Relaxed structures from a DFT study of these cases:
- bis(ethylbenzene)molybdenum adsorbed on bare Cu(111)
- the reaction Mo(PhEt)2 → Mo(PhEt)* + PhEt* (Mo(PhEt)2 = bis(ethylbenzene)molybdenum) on bare Cu(111)
- the reaction Mo(PhEt)2 → MoC8H10* + C8H10* (Mo(PhEt)2 = bis(ethylbenzene)molybdenum) on bare Cu(111)
- the reaction Mo(PhEt)2 → C16H19Mo* + H* (by C-H scission; Mo(PhEt)2 = bis(ethylbenzene)molybdenum) on bare Cu(111)

They can include metastable forms and reference structures, such as a clean host or a free molecule. Learned potentials proposed many of the starting structures, and made any amorphous part.

A slab (C16Cu108H20Mo), relaxed in r2SCAN+rVV10 with the first 54 atoms held:
145
Lattice="13.0813 0 0 -6.5407 11.3288 0 0 0 30" pbc="T T F"
Cu 2.907 0 6
Cu 7.267 0 6
Cu 11.628 0 6
Cu 0.727 1.259 6
Cu 5.087 1.259 6
Cu 9.448 1.259 6
Cu -1.454 2.518 6
Cu 2.907 2.518 6
Cu 7.267 2.518 6
Cu 0.727 3.776 6
Cu 5.087 3.776 6
Cu 9.448 3.776 6
Cu -1.454 5.035 6
Cu 2.907 5.035 6
Cu 7.267 5.035 6
Cu -3.634 6.294 6
Cu 0.727 6.294 6
Cu 5.087 6.294 6
Cu -1.454 7.552 6
Cu 2.907 7.552 6
Cu 7.267 7.552 6
Cu -3.634 8.811 6
Cu 0.727 8.811 6
Cu 5.087 8.811 6
Cu -5.814 10.07 6
Cu -1.454 10.07 6
Cu 2.907 10.07 6
Cu 1.454 0 8.056
Cu 5.814 0 8.056
Cu 10.174 0 8.056
Cu -0.727 1.259 8.056
Cu 3.634 1.259 8.056
Cu 7.994 1.259 8.056
Cu 1.454 2.518 8.056
Cu 5.814 2.518 8.056
Cu 10.174 2.518 8.056
Cu -0.727 3.776 8.056
Cu 3.634 3.776 8.056
Cu 7.994 3.776 8.056
Cu -2.907 5.035 8.056
Cu 1.454 5.035 8.056
Cu 5.814 5.035 8.056
Cu -0.727 6.294 8.056
Cu 3.634 6.294 8.056
Cu 7.994 6.294 8.056
Cu -2.907 7.552 8.056
Cu 1.454 7.552 8.056
Cu 5.814 7.552 8.056
Cu -5.087 8.811 8.056
Cu -0.727 8.811 8.056
Cu 3.634 8.811 8.056
Cu -2.907 10.07 8.056
Cu 1.454 10.07 8.056
Cu 5.814 10.07 8.056
Cu 4.361 -0.001 10.101
Cu 8.718 0.003 10.098
Cu 13.079 0.001 10.096
Cu 2.179 1.256 10.101
Cu 6.54 1.258 10.102
Cu 10.898 1.261 10.099
Cu -0.003 2.516 10.101
Cu 4.359 2.515 10.101
Cu 8.719 2.517 10.102
Cu 2.178 3.771 10.101
Cu 6.54 3.774 10.101
Cu 10.9 3.775 10.102
Cu -0.002 5.032 10.101
Cu 4.359 5.03 10.099
Cu 8.72 5.032 10.101
Cu -2.179 6.292 10.101
Cu 2.177 6.289 10.097
Cu 6.542 6.289 10.096
Cu 4.36 7.548 10.094
Cu -4.358 7.55 10.099
Cu 0.001 7.551 10.1
Cu -2.177 8.81 10.1
Cu 2.178 8.812 10.096
Cu 6.542 8.808 10.093
Cu -4.357 10.069 10.096
Cu 0 10.07 10.101
Cu 4.359 10.07 10.096
Cu 11.624 0.001 12.132
Cu 0.724 1.257 12.14
Cu 5.087 1.256 12.142
Cu 9.446 1.257 12.144
Cu 2.905 2.513 12.14
Cu 7.266 2.515 12.143
Cu 11.626 2.514 12.143
Cu 0.724 3.772 12.14
Cu 5.088 3.772 12.138
Cu 9.446 3.774 12.143
Cu -1.455 5.032 12.142
Cu 2.905 5.03 12.135
Cu 7.267 5.031 12.142
Cu 0.724 6.29 12.139
Cu 5.09 6.288 12.131
Cu 9.447 6.289 12.138
Cu -1.453 7.549 12.139
Cu 2.902 7.548 12.117
Cu 7.267 7.545 12.13
Cu -3.632 8.809 12.134
Cu 0.725 8.81 12.139
Cu 5.086 8.81 12.12
Cu -5.811 10.07 12.118
Cu -1.453 10.068 12.141
Cu 2.905 10.073 12.129
Cu -3.633 11.327 12.14
Cu 0.726 11.327 12.142
H 3.634 7.892 14.334
H 6.724 9.514 14.352
H 2.793 5.113 14.917
H 5.127 6.039 14.949
H 7.384 7.226 14.951
H -3.602 8.614 14.958
H 2.516 9.994 15.033
H 12.173 0.3 15.061
H 3.981 3.865 15.293
H -3.262 6.92 15.31
C 3.485 8.091 15.398
C 6.634 9.741 15.416
C 3.525 4.786 15.663
C -3.76 7.816 15.69
C 2.852 9.292 15.792
C 6.008 10.944 15.816
C 4.584 5.865 15.887
C 7.828 7.562 15.897
C 3.971 7.154 16.347
C 7.117 8.798 16.361
H 2.984 4.561 16.586
H 5.321 5.525 16.621
H 7.679 6.756 16.621
H -3.275 8.115 16.622
Mo 4.902 9.201 16.776
C 2.694 9.58 17.17
C 5.851 11.225 17.196
H 11.894 0.803 17.514
H 2.234 10.508 17.483
C 3.799 7.453 17.727
C 6.96 9.098 17.742
C 3.165 8.654 18.137
C 6.334 10.301 18.159
H 4.181 6.764 18.472
H 7.304 8.386 18.483
H 3.066 8.877 19.192
H 6.203 10.502 19.215

A slab (C16Cu108H20Mo), relaxed in r2SCAN+rVV10 with the first 54 atoms held:
145
Lattice="13.0813 0 0 -6.5407 11.3288 0 0 0 30" pbc="T T F"
Cu 2.907 0 6
Cu 7.267 0 6
Cu 11.628 0 6
Cu 0.727 1.259 6
Cu 5.087 1.259 6
Cu 9.448 1.259 6
Cu -1.454 2.518 6
Cu 2.907 2.518 6
Cu 7.267 2.518 6
Cu 0.727 3.776 6
Cu 5.087 3.776 6
Cu 9.448 3.776 6
Cu -1.454 5.035 6
Cu 2.907 5.035 6
Cu 7.267 5.035 6
Cu -3.634 6.294 6
Cu 0.727 6.294 6
Cu 5.087 6.294 6
Cu -1.454 7.552 6
Cu 2.907 7.552 6
Cu 7.267 7.552 6
Cu -3.634 8.811 6
Cu 0.727 8.811 6
Cu 5.087 8.811 6
Cu -5.814 10.07 6
Cu -1.454 10.07 6
Cu 2.907 10.07 6
Cu 1.454 0 8.056
Cu 5.814 0 8.056
Cu 10.174 0 8.056
Cu -0.727 1.259 8.056
Cu 3.634 1.259 8.056
Cu 7.994 1.259 8.056
Cu 1.454 2.518 8.056
Cu 5.814 2.518 8.056
Cu 10.174 2.518 8.056
Cu -0.727 3.776 8.056
Cu 3.634 3.776 8.056
Cu 7.994 3.776 8.056
Cu -2.907 5.035 8.056
Cu 1.454 5.035 8.056
Cu 5.814 5.035 8.056
Cu -0.727 6.294 8.056
Cu 3.634 6.294 8.056
Cu 7.994 6.294 8.056
Cu -2.907 7.552 8.056
Cu 1.454 7.552 8.056
Cu 5.814 7.552 8.056
Cu -5.087 8.811 8.056
Cu -0.727 8.811 8.056
Cu 3.634 8.811 8.056
Cu -2.907 10.07 8.056
Cu 1.454 10.07 8.056
Cu 5.814 10.07 8.056
Cu 4.358 -0.001 10.102
Cu 13.079 -0.001 10.099
Cu 2.179 1.259 10.1
Cu 6.537 1.254 10.098
Cu 10.898 1.255 10.097
Cu 0 2.516 10.096
Cu 4.361 2.516 10.101
Cu 8.718 2.515 10.101
Cu 2.184 3.776 10.098
Cu 6.538 3.773 10.097
Cu 10.898 3.775 10.102
Cu 0.003 5.035 10.096
Cu 4.362 5.034 10.1
Cu 8.721 5.034 10.105
Cu -2.183 6.296 10.1
Cu 2.184 6.293 10.097
Cu 6.538 6.296 10.096
Cu 0 7.553 10.096
Cu 4.36 7.552 10.101
Cu 8.718 7.554 10.1
Cu -2.183 8.814 10.098
Cu 2.179 8.81 10.101
Cu 6.537 8.814 10.098
Cu -4.364 10.073 10.099
Cu -0.002 10.068 10.101
Cu 4.358 10.069 10.101
Cu 2.176 11.324 10.098
Cu 2.904 -0.001 12.141
Cu 9.443 1.249 12.133
Cu 0.725 1.254 12.138
Cu 5.084 1.256 12.142
Cu 2.907 2.515 12.139
Cu 7.259 2.512 12.132
Cu 11.627 2.508 12.125
Cu 0.731 3.771 12.126
Cu 5.083 3.774 12.142
Cu 9.442 3.767 12.14
Cu -1.447 5.038 12.121
Cu 2.908 5.034 12.137
Cu 7.253 5.034 12.124
Cu -3.638 6.3 12.135
Cu 0.731 6.299 12.128
Cu 5.084 6.294 12.142
Cu -1.449 7.561 12.129
Cu 2.907 7.552 12.14
Cu 7.261 7.555 12.134
Cu -3.636 8.816 12.135
Cu 0.726 8.812 12.143
Cu 5.085 8.811 12.141
Cu -1.456 10.071 12.143
Cu 2.904 10.067 12.142
Cu 7.265 10.069 12.141
Cu 0.724 11.327 12.141
Cu 5.084 11.326 12.141
H 0.43 3.721 14.455
H 1.088 6.053 14.931
C 8.96 5.132 15.045
H 7.904 5.36 14.963
H -3.488 7.214 15.041
H 8.672 2.976 15.087
C 9.396 3.782 15.115
C -3.165 6.18 15.09
C 10.779 3.489 15.25
C -1.782 5.877 15.215
H 11.104 2.455 15.313
C -1.33 4.53 15.306
H -1.068 6.69 15.259
C 0.126 4.17 15.419
C 1.068 5.316 15.74
H 2.088 4.945 15.855
H 0.23 3.364 16.152
H 0.78 5.831 16.661
Mo 10.186 4.886 16.939
H 7.742 5.923 18.436
H -0.345 2.788 18.539
H 8.024 3.438 18.531
C 8.887 4.086 18.626
H 0.363 4.395 18.568
C 8.726 5.493 18.572
H -3.333 7.41 18.598
C -3.218 6.335 18.665
H 10.305 2.45 18.77
C 10.181 3.527 18.762
C -1.749 4.358 18.845
C -1.927 5.768 18.8
H -1.056 6.414 18.839
C -0.388 3.758 19.043
C -0.06 3.585 20.527
H 0.934 3.153 20.66
H -0.784 2.928 21.011
H -0.085 4.546 21.045

A slab (C16Cu108H20Mo), relaxed in r2SCAN+rVV10 with the first 54 atoms held:
145
Lattice="13.0813 0 0 -6.5407 11.3288 0 0 0 30" pbc="T T F"
Cu 2.907 0 6
Cu 7.267 0 6
Cu 11.628 0 6
Cu 0.727 1.259 6
Cu 5.087 1.259 6
Cu 9.448 1.259 6
Cu -1.454 2.518 6
Cu 2.907 2.518 6
Cu 7.267 2.518 6
Cu 0.727 3.776 6
Cu 5.087 3.776 6
Cu 9.448 3.776 6
Cu -1.454 5.035 6
Cu 2.907 5.035 6
Cu 7.267 5.035 6
Cu -3.634 6.294 6
Cu 0.727 6.294 6
Cu 5.087 6.294 6
Cu -1.454 7.552 6
Cu 2.907 7.552 6
Cu 7.267 7.552 6
Cu -3.634 8.811 6
Cu 0.727 8.811 6
Cu 5.087 8.811 6
Cu -5.814 10.07 6
Cu -1.454 10.07 6
Cu 2.907 10.07 6
Cu 1.454 0 8.056
Cu 5.814 0 8.056
Cu 10.174 0 8.056
Cu -0.727 1.259 8.056
Cu 3.634 1.259 8.056
Cu 7.994 1.259 8.056
Cu 1.454 2.518 8.056
Cu 5.814 2.518 8.056
Cu 10.174 2.518 8.056
Cu -0.727 3.776 8.056
Cu 3.634 3.776 8.056
Cu 7.994 3.776 8.056
Cu -2.907 5.035 8.056
Cu 1.454 5.035 8.056
Cu 5.814 5.035 8.056
Cu -0.727 6.294 8.056
Cu 3.634 6.294 8.056
Cu 7.994 6.294 8.056
Cu -2.907 7.552 8.056
Cu 1.454 7.552 8.056
Cu 5.814 7.552 8.056
Cu -5.087 8.811 8.056
Cu -0.727 8.811 8.056
Cu 3.634 8.811 8.056
Cu -2.907 10.07 8.056
Cu 1.454 10.07 8.056
Cu 5.814 10.07 8.056
Cu 4.358 0.001 10.098
Cu 13.079 0.001 10.101
Cu 2.178 1.259 10.101
Cu 6.538 1.255 10.101
Cu 10.898 1.255 10.099
Cu -0.001 2.514 10.097
Cu 4.36 2.515 10.101
Cu 8.717 2.511 10.096
Cu 2.182 3.775 10.098
Cu 6.539 3.77 10.097
Cu 10.9 3.773 10.1
Cu 0 5.032 10.098
Cu 4.363 5.033 10.099
Cu 8.72 5.033 10.101
Cu -2.182 6.293 10.114
Cu 2.186 6.292 10.094
Cu 6.539 6.292 10.096
Cu 0.001 7.552 10.099
Cu 4.364 7.552 10.099
Cu 8.72 7.551 10.101
Cu -2.18 8.811 10.1
Cu 2.182 8.81 10.097
Cu 6.539 8.814 10.096
Cu -4.364 10.074 10.095
Cu -0.001 10.071 10.097
Cu 4.359 10.069 10.101
Cu 2.178 11.326 10.102
Cu 2.906 0 12.141
Cu 7.267 -0.001 12.144
Cu 0.726 1.255 12.141
Cu 5.086 1.257 12.142
Cu 9.446 1.254 12.142
Cu 2.906 2.514 12.141
Cu 7.265 2.514 12.141
Cu 11.629 2.507 12.135
Cu 0.73 3.766 12.131
Cu 5.085 3.772 12.141
Cu 9.442 3.762 12.123
Cu -1.448 5.022 12.138
Cu 2.911 5.03 12.134
Cu 7.255 5.029 12.127
Cu 0.737 6.29 12.117
Cu 5.084 6.291 12.141
Cu 9.435 6.29 12.142
Cu -1.446 7.561 12.139
Cu 2.911 7.553 12.133
Cu 7.254 7.554 12.126
Cu -3.641 8.821 12.122
Cu 0.731 8.818 12.131
Cu 5.085 8.811 12.141
Cu -1.452 10.077 12.134
Cu 2.907 10.069 12.142
Cu 7.264 10.069 12.139
Cu 5.085 11.326 12.141
H 1.058 6.198 14.381
H 8.293 6.176 14.905
H 9.679 4.09 15.041
C 9.372 6.242 14.979
C -3.071 7.512 15.025
H -3.662 8.419 14.962
H 1.049 8.577 15.048
C -2.924 5.063 15.068
C -1.655 7.596 15.139
C -1.513 5.156 15.204
H -1.19 8.573 15.185
H -0.923 4.25 15.288
C -0.858 6.423 15.255
C 0.638 6.469 15.371
C 1.23 7.801 15.798
H 2.312 7.715 15.908
H 0.96 5.666 16.041
H 0.809 8.138 16.749
Mo -2.46 6.358 16.877
H -1.507 3.106 18.231
H -0.038 4.055 18.39
H 7.989 6.239 18.415
H 9.34 4.139 18.527
C 9.064 6.295 18.53
H -3.958 8.466 18.519
C 9.832 5.103 18.594
C -3.376 7.556 18.59
C -1.834 5.154 18.712
C -1.966 7.622 18.705
H -1.468 8.583 18.726
C -1.029 3.891 18.823
C -1.204 6.426 18.767
H -0.123 6.479 18.835
H -0.31 2.515 20.342
C -0.892 3.435 20.277
H -1.872 3.25 20.72
H -0.393 4.197 20.879

A slab (C16Cu108H20Mo), relaxed in r2SCAN+rVV10 with the first 54 atoms held:
145
Lattice="13.0813 0 0 -6.5407 11.3288 0 0 0 30" pbc="T T F"
Cu 2.907 0 6
Cu 7.267 0 6
Cu 11.628 0 6
Cu 0.727 1.259 6
Cu 5.087 1.259 6
Cu 9.448 1.259 6
Cu -1.454 2.518 6
Cu 2.907 2.518 6
Cu 7.267 2.518 6
Cu 0.727 3.776 6
Cu 5.087 3.776 6
Cu 9.448 3.776 6
Cu -1.454 5.035 6
Cu 2.907 5.035 6
Cu 7.267 5.035 6
Cu -3.634 6.294 6
Cu 0.727 6.294 6
Cu 5.087 6.294 6
Cu -1.454 7.552 6
Cu 2.907 7.552 6
Cu 7.267 7.552 6
Cu -3.634 8.811 6
Cu 0.727 8.811 6
Cu 5.087 8.811 6
Cu -5.814 10.07 6
Cu -1.454 10.07 6
Cu 2.907 10.07 6
Cu 1.454 0 8.056
Cu 5.814 0 8.056
Cu 10.174 0 8.056
Cu -0.727 1.259 8.056
Cu 3.634 1.259 8.056
Cu 7.994 1.259 8.056
Cu 1.454 2.518 8.056
Cu 5.814 2.518 8.056
Cu 10.174 2.518 8.056
Cu -0.727 3.776 8.056
Cu 3.634 3.776 8.056
Cu 7.994 3.776 8.056
Cu -2.907 5.035 8.056
Cu 1.454 5.035 8.056
Cu 5.814 5.035 8.056
Cu -0.727 6.294 8.056
Cu 3.634 6.294 8.056
Cu 7.994 6.294 8.056
Cu -2.907 7.552 8.056
Cu 1.454 7.552 8.056
Cu 5.814 7.552 8.056
Cu -5.087 8.811 8.056
Cu -0.727 8.811 8.056
Cu 3.634 8.811 8.056
Cu -2.907 10.07 8.056
Cu 1.454 10.07 8.056
Cu 5.814 10.07 8.056
Cu 8.716 0.005 10.087
Cu 2.181 1.253 10.097
Cu 6.534 1.267 10.097
Cu 10.903 1.259 10.093
Cu 0.001 2.512 10.098
Cu 4.367 2.534 10.114
Cu 8.711 2.524 10.1
Cu -2.172 3.776 10.086
Cu 2.177 3.764 10.086
Cu 6.54 3.791 10.119
Cu 0.002 5.031 10.097
Cu 4.37 5.038 10.129
Cu 8.708 5.04 10.105
Cu -2.182 6.29 10.102
Cu 2.182 6.288 10.089
Cu 6.535 6.291 10.133
Cu -4.359 7.549 10.1
Cu 4.373 7.532 10.114
Cu -0.001 7.551 10.1
Cu -2.181 8.807 10.099
Cu 2.175 8.821 10.083
Cu 6.547 8.798 10.104
Cu -4.361 10.064 10.098
Cu -0.007 10.069 10.091
Cu 4.355 10.074 10.087
Cu -2.186 11.326 10.093
Cu 6.541 11.324 10.1
Cu 11.626 0.008 12.138
Cu 5.068 1.24 12.115
Cu 0.725 1.253 12.14
Cu 9.45 1.257 12.118
Cu -1.452 2.515 12.136
Cu 2.895 2.509 12.131
Cu 7.248 2.519 12.122
Cu 0.717 3.767 12.143
Cu 9.476 3.779 12.089
Cu -1.446 5.035 12.14
Cu 2.873 5.004 12.094
Cu -3.617 6.301 12.144
Cu 0.719 6.291 12.135
Cu -1.453 7.551 12.142
Cu 2.869 7.572 12.078
Cu -3.629 8.813 12.145
Cu 0.716 8.816 12.137
Cu 5.092 8.851 12.093
Cu -5.811 10.068 12.142
Cu -1.457 10.065 12.136
Cu 2.899 10.081 12.127
Cu -3.642 11.32 12.136
Cu 0.722 11.321 12.117
Cu 5.094 3.769 12.241
Cu 7.294 5.055 12.226
Cu 5.121 6.266 12.243
Cu 7.29 7.554 12.163
H 4.197 7.12 13.567
H 7.331 2.007 14.137
H 4.725 1.603 14.336
H 9.02 3.829 14.355
H 3.107 4.999 14.535
C 4.626 6.561 14.468
Mo 6.051 4.939 14.633
C 7.142 2.854 14.804
H 6.185 8.024 14.896
C 8.115 3.854 14.957
C 3.766 5.619 15.144
C 5.468 7.34 15.341
C 4.915 1.78 15.407
H 0.919 5.338 15.374
C 5.919 2.882 15.546
H 6.301 0.123 15.592
H 3.957 2.106 15.825
C 7.898 4.922 15.866
H 8.617 5.726 15.941
H -1.92 11.023 15.904
C 5.373 0.473 16.05
C 0.93 5.444 16.462
C 3.417 5.794 16.499
C 5.852 3.812 16.625
H 0.74 6.493 16.695
C 5.146 7.461 16.69
H 2.427 3.935 16.802
C 6.816 4.809 16.788
H 0.112 4.845 16.864
C 2.274 4.993 17.047
H 5.546 0.594 17.121
H 4.98 3.809 17.268
C 4.099 6.735 17.263
H 5.716 8.153 17.301
H 6.669 5.562 17.55
H 2.254 5.075 18.137
H 3.83 6.888 18.302

A slab (C16Cu108H20Mo), relaxed in r2SCAN+rVV10 with the first 54 atoms held:
145
Lattice="13.0813 0 0 -6.5407 11.3288 0 0 0 30" pbc="T T F"
Cu 2.907 0 6
Cu 7.267 0 6
Cu 11.628 0 6
Cu 0.727 1.259 6
Cu 5.087 1.259 6
Cu 9.448 1.259 6
Cu -1.454 2.518 6
Cu 2.907 2.518 6
Cu 7.267 2.518 6
Cu 0.727 3.776 6
Cu 5.087 3.776 6
Cu 9.448 3.776 6
Cu -1.454 5.035 6
Cu 2.907 5.035 6
Cu 7.267 5.035 6
Cu -3.634 6.294 6
Cu 0.727 6.294 6
Cu 5.087 6.294 6
Cu -1.454 7.552 6
Cu 2.907 7.552 6
Cu 7.267 7.552 6
Cu -3.634 8.811 6
Cu 0.727 8.811 6
Cu 5.087 8.811 6
Cu -5.814 10.07 6
Cu -1.454 10.07 6
Cu 2.907 10.07 6
Cu 1.454 0 8.056
Cu 5.814 0 8.056
Cu 10.174 0 8.056
Cu -0.727 1.259 8.056
Cu 3.634 1.259 8.056
Cu 7.994 1.259 8.056
Cu 1.454 2.518 8.056
Cu 5.814 2.518 8.056
Cu 10.174 2.518 8.056
Cu -0.727 3.776 8.056
Cu 3.634 3.776 8.056
Cu 7.994 3.776 8.056
Cu -2.907 5.035 8.056
Cu 1.454 5.035 8.056
Cu 5.814 5.035 8.056
Cu -0.727 6.294 8.056
Cu 3.634 6.294 8.056
Cu 7.994 6.294 8.056
Cu -2.907 7.552 8.056
Cu 1.454 7.552 8.056
Cu 5.814 7.552 8.056
Cu -5.087 8.811 8.056
Cu -0.727 8.811 8.056
Cu 3.634 8.811 8.056
Cu -2.907 10.07 8.056
Cu 1.454 10.07 8.056
Cu 5.814 10.07 8.056
Cu -0.001 0 10.108
Cu 4.358 0 10.095
Cu 8.719 0.01 10.084
Cu 10.905 1.246 10.111
Cu 2.176 1.261 10.097
Cu 6.535 1.261 10.098
Cu -0.004 2.516 10.1
Cu 4.356 2.519 10.099
Cu 8.718 2.519 10.097
Cu 2.179 3.77 10.095
Cu 6.534 3.772 10.095
Cu 10.9 3.773 10.1
Cu 0 5.028 10.095
Cu 8.717 5.029 10.091
Cu 4.371 5.054 10.119
Cu -2.174 6.293 10.086
Cu 2.183 6.285 10.086
Cu 6.541 6.294 10.114
Cu 0.004 7.549 10.09
Cu 4.378 7.565 10.117
Cu 8.696 7.551 10.11
Cu -2.171 8.81 10.079
Cu 2.185 8.812 10.084
Cu 6.538 8.809 10.133
Cu -4.383 10.073 10.106
Cu 0.001 10.074 10.092
Cu 4.375 10.056 10.114
Cu 2.905 0.007 12.121
Cu 7.263 0.004 12.132
Cu 0.728 1.265 12.142
Cu 5.083 1.26 12.139
Cu 9.443 1.266 12.136
Cu 2.906 2.516 12.143
Cu 7.264 2.511 12.14
Cu 11.628 2.514 12.143
Cu 0.726 3.774 12.141
Cu 5.086 3.774 12.137
Cu 9.45 3.77 12.138
Cu -1.45 5.029 12.137
Cu 2.904 5.022 12.122
Cu 7.266 5.011 12.122
Cu -3.617 6.277 12.087
Cu 0.723 6.287 12.126
Cu -1.446 7.547 12.127
Cu 2.899 7.539 12.07
Cu -3.6 8.819 12.068
Cu 0.718 8.812 12.116
Cu -1.448 10.074 12.131
Cu 2.892 10.092 12.074
Cu 11.628 0.004 12.176
Cu 5.093 6.304 12.217
Cu 7.223 7.543 12.212
Cu 7.233 10.074 12.19
Cu 5.095 8.823 12.287
H 8.397 7.227 13.896
H 2.751 7.509 14.08
H -4.713 9.774 14.115
H 3.011 9.975 14.235
H 4.096 5.226 14.575
H 6.88 5.201 14.755
C 7.946 7.727 14.764
C 3.425 7.936 14.828
H 9.389 5.196 14.919
Mo 5.753 8.44 14.927
C -5.104 9.126 14.9
C 3.544 9.329 14.931
H 1.731 5.653 15.271
H 8.695 3.736 15.618
C 3.88 5.566 15.598
C 8.765 4.819 15.736
C 7.376 5.459 15.699
C 4.121 7.045 15.689
C 7.436 6.957 15.849
H 2.305 4.107 15.883
C 4.38 9.901 15.916
C 2.443 5.187 15.957
H 4.498 10.973 15.983
C 7.471 9.639 16.114
H -5.725 10.714 16.202
H 4.581 5.043 16.251
H 6.761 5.037 16.5
H 9.28 5.034 16.675
C 4.73 7.65 16.834
H 2.191 5.502 16.973
C 4.842 9.032 16.955
C 7.728 7.51 17.18
C 7.744 8.846 17.317
H 5.188 7.016 17.585
H 5.381 9.442 17.799
H 7.947 6.831 17.998
H -5.111 9.343 18.252

A slab (C16Cu108H20Mo), relaxed in r2SCAN+rVV10 with the first 54 atoms held:
145
Lattice="13.0813 0 0 -6.5407 11.3288 0 0 0 30" pbc="T T F"
Cu 2.907 0 6
Cu 7.267 0 6
Cu 11.628 0 6
Cu 0.727 1.259 6
Cu 5.087 1.259 6
Cu 9.448 1.259 6
Cu -1.454 2.518 6
Cu 2.907 2.518 6
Cu 7.267 2.518 6
Cu 0.727 3.776 6
Cu 5.087 3.776 6
Cu 9.448 3.776 6
Cu -1.454 5.035 6
Cu 2.907 5.035 6
Cu 7.267 5.035 6
Cu -3.634 6.294 6
Cu 0.727 6.294 6
Cu 5.087 6.294 6
Cu -1.454 7.552 6
Cu 2.907 7.552 6
Cu 7.267 7.552 6
Cu -3.634 8.811 6
Cu 0.727 8.811 6
Cu 5.087 8.811 6
Cu -5.814 10.07 6
Cu -1.454 10.07 6
Cu 2.907 10.07 6
Cu 1.454 0 8.056
Cu 5.814 0 8.056
Cu 10.174 0 8.056
Cu -0.727 1.259 8.056
Cu 3.634 1.259 8.056
Cu 7.994 1.259 8.056
Cu 1.454 2.518 8.056
Cu 5.814 2.518 8.056
Cu 10.174 2.518 8.056
Cu -0.727 3.776 8.056
Cu 3.634 3.776 8.056
Cu 7.994 3.776 8.056
Cu -2.907 5.035 8.056
Cu 1.454 5.035 8.056
Cu 5.814 5.035 8.056
Cu -0.727 6.294 8.056
Cu 3.634 6.294 8.056
Cu 7.994 6.294 8.056
Cu -2.907 7.552 8.056
Cu 1.454 7.552 8.056
Cu 5.814 7.552 8.056
Cu -5.087 8.811 8.056
Cu -0.727 8.811 8.056
Cu 3.634 8.811 8.056
Cu -2.907 10.07 8.056
Cu 1.454 10.07 8.056
Cu 5.814 10.07 8.056
Cu -0.003 0.006 10.095
Cu 4.356 0.004 10.099
Cu 2.179 1.262 10.101
Cu 6.536 1.257 10.097
Cu 10.897 1.256 10.097
Cu -0.002 2.512 10.094
Cu 4.358 2.524 10.109
Cu 8.719 2.514 10.098
Cu 2.193 3.79 10.116
Cu 6.529 3.766 10.093
Cu 10.9 3.771 10.096
Cu -0.003 5.023 10.078
Cu 4.369 5.043 10.125
Cu 8.724 5.032 10.084
Cu -2.175 6.292 10.091
Cu 2.197 6.298 10.124
Cu 6.523 6.29 10.103
Cu 4.368 7.542 10.139
Cu -4.36 7.554 10.086
Cu -0.003 7.556 10.075
Cu -2.179 8.814 10.094
Cu 2.196 8.796 10.115
Cu 6.527 8.818 10.097
Cu -4.36 10.074 10.095
Cu -0.004 10.079 10.085
Cu 4.366 10.059 10.113
Cu 2.18 11.326 10.097
Cu 2.904 0.001 12.141
Cu 7.262 -0.001 12.133
Cu 11.629 0.001 12.136
Cu 0.725 1.262 12.142
Cu 5.085 1.259 12.143
Cu 9.448 1.261 12.14
Cu 2.905 2.508 12.147
Cu 7.267 2.505 12.136
Cu 11.629 2.513 12.139
Cu 0.723 3.77 12.116
Cu 9.448 3.768 12.133
Cu -1.462 5.026 12.132
Cu 7.279 5.008 12.075
Cu -3.629 6.289 12.113
Cu 0.685 6.285 12.06
Cu -1.466 7.555 12.129
Cu 7.274 7.564 12.071
Cu -3.633 8.817 12.125
Cu 0.706 8.82 12.082
Cu -5.815 10.084 12.119
Cu -1.459 10.074 12.137
Cu 2.908 10.092 12.131
Cu 5.086 3.771 12.174
Cu 2.938 5.026 12.195
Cu 2.95 7.563 12.228
Cu 5.08 8.8 12.21
Cu 5.079 6.28 12.282
H 1.757 7.836 13.878
H 1.815 5.287 14.106
H 7.418 7.592 14.075
H 7.171 5.126 14.243
H 6.067 9.868 14.55
C 2.226 7.342 14.743
H 3.268 9.876 14.724
C 6.744 7.166 14.823
C 6.633 5.773 14.934
C 2.203 5.943 14.888
Mo 4.418 6.652 14.92
H 0.758 9.863 14.902
H -4.651 9.449 15.263
H 7.988 0.004 15.586
C 6.28 9.538 15.577
C 6.044 8.059 15.679
C 2.777 9.619 15.672
C 1.384 10.249 15.712
C 2.729 8.12 15.828
H -5.231 11.005 15.846
C 5.798 5.204 15.922
C -5.367 9.926 15.938
H 5.685 4.132 15.996
C 2.709 5.441 16.106
H 2.832 4.368 16.201
H 5.574 10.064 16.221
H 3.393 10.048 16.468
H 0.877 10.039 16.657
C 5.436 7.459 16.827
C 5.33 6.077 16.956
H -5.12 9.628 16.959
C 2.432 7.574 17.16
C 2.425 6.239 17.304
H 4.975 8.095 17.573
H 4.794 5.669 17.802
H 2.205 8.256 17.973
H 2.199 5.744 18.241
